Calculated properties

[DFT (PBEsol)] hydroxylated α-cristobalite SiO2(101) (single silanols, 4.9 OH/nm²), band of the symmetric C-H stretch of CH3 bonded to C (one mode per cell) at the reacting site after the step O-H* + Si(nPr)(OMe)3 → O-Si(nPr)(OMe)2* + MeOH, computational cell 1.6 nm² in area (remark: not checked against measurements; the product may have lower forms): IR intensity per cell with the field normal to the surface = 0.0 km/mol